With PET-OMat-S (machine-learned potential), we obtain for V2WFe4Ga (Pmmm) (remark: doubtful: the cell and its end members may not have kept one structure) a V₃Fe₄Ga–W₃Fe₄Ga mixing energy (Pmmm endmembers as reference) of 10.36 meV atom⁻¹.